DFT results

| crystal | functional | thermal ionisation energy of the first trapped electron [eV] | optical trap depth of the first electron [eV] | effective correlation energy U [eV] | E$_B$ [eV] |
|---|---|---|---|---|---|
| vacant triply coordinated oxygen site next to one Ta and one Al atom in HfO$_2$ with Δμ(O) set to −4 eV | VASP (HSE06 single points, Freysoldt) | 1.73 | 3.12 | 0.0734 | 0.857 |